| crystal | functional | remark | log10 of the rate constant in cm³ molecule⁻¹ s⁻¹ (100 °C, triplet path, high-pressure limit) | log10 of the rate constant in cm³ molecule⁻¹ s⁻¹ (200 °C, triplet path, high-pressure limit) | log10 of the rate constant in cm³ molecule⁻¹ s⁻¹ (300 °C, triplet path, high-pressure limit) | log10 of the rate constant in cm³ molecule⁻¹ s⁻¹ (400 °C, triplet path, high-pressure limit) |
|---|---|---|---|---|---|---|
| IrCl3 + NH3 → IrH(NH2)Cl3 (gas phase, oxidative addition) | transition-state theory with Eckart tunneling on ωB97M-V//ωB97X-D3(BJ) | this method missed its lab check on rates; needs a change of spin, so may be far slower; may be far slower at low pressure; the pair may be trapped as a complex; strong spin-orbit coupling is left out | -14.1 | -14.1 | -14.0 | -13.8 |